Relaxed structures from a DFT study of a free-standing (101) film of 8 cation layers cut from polar orthorhombic (Pca21) ZrO2; polar axis c, 1×2 cell, with 1 × (O²⁻ added on the positive face and O²⁻ taken off on the negative face) per 74 Å² cell

They can include metastable forms, forms that only their symmetry keeps from distorting, and reference structures, such as a clean host or a free molecule. Many lattices were held, and may come from another functional. Learned potentials proposed many of the starting structures, and made any amorphous part.

A film (64 O and 32 Zr atoms), relaxed in r2SCAN+rVV10:
96
Lattice="5.0622 0 0 0 14.6506 0 0 0 28.6" pbc="T T F"
O 0.5 1.966 6.997
O 1.713 5.596 7.261
Zr 1.241 3.64 7.83
O 2.14 9.187 7.823
O 4.566 10.253 7.94
O 2.717 2.159 8.031
Zr 1.262 7.376 7.988
O 2.133 12.907 8.044
Zr 1.273 0.442 8.075
O 4.749 13.961 8.337
Zr 1.229 11.083 8.383
O 4.512 4.167 8.603
O 4.467 7.184 8.615
Zr 3.736 9.155 9.433
Zr 3.69 2.369 9.728
O 2.099 4.043 9.75
O 2.226 7.207 9.719
Zr 3.602 13.034 9.661
O 2.584 0.241 9.772
O 0.475 1.571 9.759
O 2.724 10.998 9.815
Zr 3.659 5.575 9.912
O 0.234 11.806 10.102
O 0.57 9.207 10.199
O 4.474 4.073 11.086
O 4.621 6.697 11.442
Zr 1.327 0.323 11.453
O 2.717 2.082 11.543
O 2.945 9.162 11.51
O 2.354 12.909 11.526
O 4.612 14.062 11.472
Zr 1.325 7.681 11.617
Zr 1.424 10.93 11.587
O 2.292 5.646 11.69
Zr 1.314 3.749 11.767
O 0.386 2 12.502
O 0.533 9.385 12.715
O 0.383 11.989 13.247
Zr 3.719 13.046 13.162
O 2.309 0.148 13.292
Zr 3.708 5.688 13.269
O 2.775 11.018 13.342
O 2.359 7.457 13.419
Zr 3.69 1.805 13.48
O 2.721 3.709 13.49
O 0.424 4.742 13.489
Zr 3.738 9.126 13.539
O 4.679 0.054 14.218
O 4.746 7.359 14.206
Zr 1.36 11.129 15.012
O 2.73 12.898 15.069
O 2.313 1.791 15.247
O 4.692 2.712 15.19
Zr 1.359 3.814 15.154
O 2.775 5.577 15.19
Zr 1.36 14.532 15.246
O 2.34 9.14 15.29
O 4.664 10.131 15.253
Zr 1.365 7.214 15.359
O 0.368 12.795 15.998
O 0.397 5.485 16.161
Zr 3.71 1.932 16.862
O 0.379 0.775 16.996
O 2.378 3.657 16.988
O 0.314 8.138 17.003
Zr 3.688 9.287 16.96
O 2.313 11.076 16.962
O 2.767 14.566 17.041
O 2.735 7.22 17.142
Zr 3.717 12.641 17.079
Zr 3.701 5.295 17.185
O 4.751 3.489 17.857
O 4.68 10.942 17.95
Zr 1.33 0.015 18.61
Zr 1.31 7.329 18.729
O 2.621 9.167 18.796
O 4.734 13.522 18.784
O 2.779 1.8 18.857
O 2.271 5.303 18.937
O 4.687 6.135 18.924
O 2.321 12.768 18.96
Zr 1.304 10.842 19.138
Zr 1.296 3.482 19.173
O 0.242 8.993 19.674
O 0.506 1.474 19.799
O 2.257 7.282 20.509
Zr 3.781 12.723 20.479
Zr 3.78 1.952 20.61
O 4.955 3.883 20.597
Zr 3.658 5.548 20.612
Zr 3.617 8.798 20.677
O 0.418 11.816 20.694
O 2.928 10.768 20.815
O 2.533 3.528 20.927
O 3.412 0.002 21.142
O 4.412 7.077 21.603

A film (64 O and 32 Zr atoms), relaxed in r2SCAN+rVV10:
96
Lattice="5.0622 0 0 0 14.6506 0 0 0 28.7" pbc="T T F"
O 1.668 5.75 7.022
O 4.37 8.016 7.671
O 1.956 9.412 7.828
O 2.08 2.154 7.909
Zr 1.116 7.486 8.01
O 4.375 10.856 7.991
Zr 1.184 4.176 8.072
O 4.385 3.586 8.197
O 2.121 13.029 8.155
Zr 1.299 0.298 8.328
O 4.666 13.98 8.326
Zr 1.171 11.216 8.37
O 0.448 5.907 9.237
Zr 3.686 9.269 9.174
Zr 3.599 2.315 9.636
O 2.651 7.345 9.673
O 2.261 4.038 9.818
Zr 3.654 12.944 9.76
O 2.623 0.26 9.873
O 0.337 1.373 9.891
O 0.438 8.738 9.941
O 2.608 11.049 9.881
Zr 3.763 5.622 10.123
O 0.179 11.678 10.263
O 4.607 3.886 10.887
Zr 1.383 7.651 11.466
O 2.839 9.223 11.547
O 4.664 13.962 11.53
Zr 1.311 0.336 11.589
O 2.731 2.115 11.583
O 2.375 12.937 11.603
O 4.632 6.645 11.735
Zr 1.481 10.953 11.71
Zr 1.33 3.743 11.836
O 2.317 5.634 11.773
O 0.417 1.995 12.614
O 0.426 9.358 12.551
Zr 3.747 13.05 13.262
O 2.353 0.168 13.384
Zr 3.678 5.747 13.433
O 2.273 7.489 13.45
O 2.784 11.031 13.448
O 0.407 11.995 13.373
O 0.358 4.677 13.524
Zr 3.715 9.113 13.532
Zr 3.695 1.842 13.561
O 2.717 3.729 13.58
O 4.718 0.06 14.262
O 4.652 7.416 14.391
Zr 1.361 11.15 15.132
Zr 1.334 3.831 15.228
O 2.748 12.927 15.167
O 2.313 1.81 15.329
O 4.686 2.708 15.278
O 2.7 5.605 15.294
O 4.684 10.121 15.289
Zr 1.373 14.553 15.337
Zr 1.335 7.269 15.429
O 2.324 9.17 15.356
O 0.379 12.827 16.103
O 0.337 5.495 16.196
Zr 3.7 1.956 16.956
Zr 3.689 9.303 17.004
O 0.375 0.796 17.081
O 2.36 3.676 17.07
O 0.314 8.167 17.104
O 2.329 11.098 17.056
O 2.769 14.595 17.135
O 2.721 7.248 17.216
Zr 3.724 12.669 17.178
Zr 3.679 5.321 17.271
O 4.738 3.515 17.943
O 4.701 10.956 18.008
Zr 1.327 0.04 18.697
Zr 1.312 7.361 18.817
O 2.77 1.824 18.95
O 2.64 9.189 18.871
O 4.733 13.546 18.878
O 2.259 5.331 19.022
O 4.68 6.164 19
O 2.323 12.794 19.048
Zr 1.309 10.86 19.221
Zr 1.287 3.505 19.259
O 0.261 9.027 19.774
O 0.495 1.499 19.881
O 2.261 7.311 20.597
Zr 3.779 12.75 20.573
Zr 3.773 1.98 20.701
O 4.948 3.907 20.682
Zr 3.656 5.579 20.693
Zr 3.622 8.828 20.754
O 0.415 11.84 20.775
O 2.927 10.794 20.9
O 2.525 3.554 21.011
O 3.411 0.029 21.237
O 4.421 7.101 21.678

A film (64 O and 32 Zr atoms), relaxed in r2SCAN+rVV10:
96
Lattice="5.0622 0 0 0 14.6506 0 0 0 28.6" pbc="T T F"
O 1.628 6.172 7.009
O 4.249 1.293 7.678
O 1.852 2.477 7.822
O 0.016 9.563 7.77
O 2.499 9.517 7.937
O 2.697 12.556 7.857
Zr 1.182 4.502 8.025
Zr 1.305 7.871 8.125
Zr 0.919 0.658 8.152
O 4.308 4.157 8.295
Zr 1.223 11.29 8.299
O 0.252 13.285 8.502
Zr 3.558 2.337 9.327
O 0.62 6.17 9.314
O 2.932 7.449 9.526
Zr 3.799 9.462 9.512
O 2.541 0.204 9.612
Zr 3.609 13.005 9.628
O 2.236 4.065 9.747
O 0.292 1.408 9.934
O 2.489 11.136 9.89
Zr 3.871 5.557 10.028
O 0.58 8.63 9.972
O 4.99 11.232 10.073
O 4.653 3.94 10.908
Zr 1.374 0.293 11.448
O 2.781 2.037 11.414
Zr 1.442 7.509 11.432
O 4.703 13.872 11.443
O 2.871 9.23 11.507
O 2.34 12.94 11.546
Zr 1.41 3.662 11.742
O 2.406 5.593 11.666
O 4.678 6.666 11.73
Zr 1.424 10.926 11.704
O 0.465 9.291 12.5
O 0.478 1.956 12.568
Zr 3.738 13.05 13.178
O 2.38 0.158 13.306
Zr 3.768 5.664 13.346
O 0.385 11.923 13.287
O 2.329 7.42 13.372
O 2.783 11.002 13.374
Zr 3.754 1.795 13.477
O 2.783 3.662 13.48
O 0.467 4.667 13.471
Zr 3.749 9.059 13.478
O 4.744 0.007 14.194
O 4.685 7.378 14.36
Zr 1.391 11.124 15.06
O 2.746 12.894 15.099
O 4.717 2.714 15.239
Zr 1.395 3.766 15.162
O 2.782 5.543 15.204
O 2.343 9.121 15.231
O 4.722 10.039 15.18
O 2.371 1.768 15.31
Zr 1.406 7.197 15.311
Zr 1.38 14.531 15.311
O 0.384 12.759 16.044
O 0.423 5.469 16.12
Zr 3.741 9.264 16.851
O 2.4 10.988 16.925
O 0.34 0.741 16.997
Zr 3.732 1.904 16.96
O 2.373 3.701 17.049
O 0.426 8.126 17.049
O 2.812 7.254 17.088
Zr 3.727 12.602 17.132
O 2.754 14.498 17.116
Zr 3.759 5.302 17.166
O 4.751 3.568 17.945
O 4.765 10.816 17.858
Zr 1.371 7.343 18.651
Zr 1.349 14.613 18.726
O 2.67 1.783 18.804
O 4.773 6.188 18.846
O 2.803 9.147 18.861
O 2.299 12.602 18.915
O 4.717 13.425 18.896
O 2.359 5.426 19
Zr 1.351 3.475 19.175
Zr 1.311 10.799 19.164
O 0.286 1.633 19.68
O 0.538 8.793 19.833
Zr 3.81 5.383 20.523
O 2.288 14.565 20.515
Zr 3.799 9.281 20.618
O 4.986 11.188 20.601
Zr 3.685 12.845 20.593
Zr 3.655 1.431 20.679
O 0.44 4.456 20.722
O 2.957 3.407 20.822
O 2.56 10.864 20.93
O 3.42 7.326 21.15
O 4.453 14.37 21.591
